Calculated properties

DFT-PBEsol predicts that AuCuSn2 (P312) has a theoretical Eg of 0.00 eV.

DFT-PBE predicts that a neutral interstitial fluorine atom in trigonal Te (27-atom simulation cell) has a maximum host-atom displacement Δr_max of 0.319 Å.

DFT (LDA) predicts that Ti2CN (R-3m) has a cell parameter a of 2.983 Å, a unit-cell edge length c of 14.64 Å, a theoretical density of 5.377 g/cm^3, an average nearest-neighbor distance of 2.109 Å and a minimum distance between any two atoms of 2.108 Å.

DFT (r2SCAN) predicts that Ge2Bi2S5 (Cm) has a cell parameter a of 12.50 Å, a unit-cell parameter b of 5.555 Å, a unit-cell edge length c of 8.727 Å, a theoretical density of 5.251 g/cm^3, an average nearest-neighbor distance of 2.510 Å and a lattice angle β of the conventional cell of 131.0 deg.

DFT-PBE gives neutral tellurium on the molybdenum site in ZrMoTe8 (P422) (pure-element reservoirs, 40-atom supercell) a formation energy of 2.21 eV.

DFT-PBE gives the (110) surface of IrCuAl2 (Cmme) (thickness t = 10.8 Å) a surface energy of 1.57 J m-2.

DFT-PBE predicts that HfZr2TiO8 (I-42m) has a cell parameter a of 5.064 Å and a unit-cell edge length c of 10.53 Å.

DFT-PBEsol predicts that an isolated sheet of In2Ga2Te2SeS has an ionization potential (IP) of 5.53 eV.